Computed values

## LiBC (space group P6_3/mmc)
r2SCAN results
combined compliance S11 + S12 (0 K): 1.37 1/TPa
elastic compliance constant s13 at T = 0 K: 0.06 1/TPa
elastic compliance constant s33 at T = 0 K: 5.14 1/TPa

## MnB4 (space group Pnnm)
r2SCAN results
elastic compliance constant s11 at T = 0 K: 1.95 1/TPa
elastic compliance constant s22 at T = 0 K: 1.12 1/TPa
elastic compliance constant s33 at T = 0 K: 2.02 1/TPa
elastic compliance constant s12 at T = 0 K: -0.13 1/TPa
elastic compliance constant s13 at T = 0 K: -0.36 1/TPa
elastic compliance constant s23 at T = 0 K: -0.15 1/TPa

## CuMgVO4 (space group Cmcm)
r2SCAN results
elastic compliance constant s11 at T = 0 K: 5.49 1/TPa
elastic compliance constant s22 at T = 0 K: 7.34 1/TPa
elastic compliance constant s33 at T = 0 K: 6.91 1/TPa
elastic compliance constant s12 at T = 0 K: -1.47 1/TPa
elastic compliance constant s13 at T = 0 K: -0.92 1/TPa
elastic compliance constant s23 at T = 0 K: -3.47 1/TPa

## hexagonal La2O3
r2SCAN results
combined compliance S11 + S12 (0 K): 4.41 1/TPa
elastic compliance constant s13 at T = 0 K: -2.78 1/TPa
elastic compliance constant s33 at T = 0 K: 11.1 1/TPa

## GdScO3 (space group Pnma)
r2SCAN results
elastic compliance constant s11 at T = 0 K: 4.16 1/TPa
elastic compliance constant s22 at T = 0 K: 5.57 1/TPa
elastic compliance constant s33 at T = 0 K: 4.49 1/TPa
elastic compliance constant s12 at T = 0 K: -1.50 1/TPa
elastic compliance constant s13 at T = 0 K: -1.21 1/TPa
elastic compliance constant s23 at T = 0 K: -1.49 1/TPa

## ordered inverse spinel Mg2TiO4
r2SCAN results
combined compliance S11 + S12 (0 K): 4.80 1/TPa
elastic compliance constant s13 at T = 0 K: -2.69 1/TPa
elastic compliance constant s33 at T = 0 K: 7.64 1/TPa

## tetrataenite (FeNi)
r2SCAN results
combined compliance S11 + S12 (0 K): 4.12 1/TPa
elastic compliance constant s13 at T = 0 K: -2.15 1/TPa
elastic compliance constant s33 at T = 0 K: 5.65 1/TPa

## BaCu3O4 (space group Cmmm)
r2SCAN results
elastic compliance constant s11 at T = 0 K: 4.24 1/TPa
elastic compliance constant s22 at T = 0 K: 4.25 1/TPa
elastic compliance constant s33 at T = 0 K: 15.9 1/TPa
elastic compliance constant s12 at T = 0 K: -1.45 1/TPa
elastic compliance constant s13 at T = 0 K: -1.33 1/TPa
elastic compliance constant s23 at T = 0 K: -1.42 1/TPa